First-principles data

PtAg$_3$ (111) [Pm$\bar{3}$m], 6.9 Å film
functional: PET-OMat-S (machine-learned potential)
γ$_{surf}$: 0.94 J/m²

Ti$_2$Ag (110) [I4/mmm], 4.0 Å film
functional: DFT-LDA
γ$_{surf}$: 2.02 J/m²

beta-Ga$_2$O$_3$ (100), 18.2 Å film
functional: DFT-LDA
remark: doubtful: it includes the strain energy of another functional's geometry
γ$_{surf}$: 0.83 J/m²

rutile-type SiO$_2$ (110), 5.9 Å film
functional: PBE+D3
remark: doubtful: it includes the strain energy of another functional's geometry
γ$_{surf}$: 1.30 J/m²
experiment: SiO2 (amorphous): mean surface energy 0.259 J/m² (296 K, surface in air, HF solution calorimetry)

Ta$_6$Mo (001) [C2/m], 14.5 Å film
functional: r2SCAN meta-GGA
remark: doubtful: it includes the strain energy of another functional's geometry
γ$_{surf}$: 2.98 J/m²

GdYN2 [P4/mmm], (110) surface, 9.8 Å film
functional: DFT (PBEsol)
γ$_{surf}$: 1.05 J/m²

TlBiCl$_4$ (010) [Cmmm], 5.1 Å film
functional: DFT (PBEsol)
γ$_{surf}$: 0.04 J/m²

rutile VO$_2$ (100) [P4$_2$/mnm], 6.8 Å film
functional: DFT (PBEsol)
γ$_{surf}$: 0.78 J/m²

hexagonal NiS (11$\bar{2}$0), 6.8 Å film
functional: r2SCAN meta-GGA
γ$_{surf}$: 0.28 J/m²

rutile GeO2 [P42/mnm], (001) surface, 5.8 Å film
functional: MACE-MPA-0 (machine-learned potential)
γ$_{surf}$: 0.89 J/m²

chalcostibite CuSbS$_2$ (010) [Pnma], 5.7 Å film
functional: PET-MAD-S 1.6 (machine-learned potential)
γ$_{surf}$: 0.37 J/m²

W$_2$MoSi$_6$ (010) [Fmmm], 7.9 Å film
functional: DFT (PBEsol)
remark: doubtful: it includes the strain energy of another functional's geometry
γ$_{surf}$: 2.66 J/m²

TiW$_3$ (010) [Cmmm], 6.7 Å film
functional: DFT (PBE)
remark: doubtful: it includes the strain energy of another functional's geometry
γ$_{surf}$: 3.02 J/m²

wurtzite GaP (10$\bar{1}$0), 6.7 Å film
functional: DFT (PBE)
γ$_{surf}$: 0.62 J/m²
experiment: GaP (zinc-blende, F-43m): surface energy 1.9 J/m² ((110) face)

ordered PbS$_{0.5}$Se$_{0.5}$ (11$\bar{2}$0) [R$\bar{3}$m], 4.3 Å film
functional: PET-MAD-S 1.6 (machine-learned potential)
γ$_{surf}$: 0.22 J/m²

BaSi$_2$ (11$\bar{2}$0) [P6/mmm], 12.3 Å film
functional: DFT (PBE)
remark: doubtful: it includes the strain energy of another functional's geometry
γ$_{surf}$: 0.27 J/m²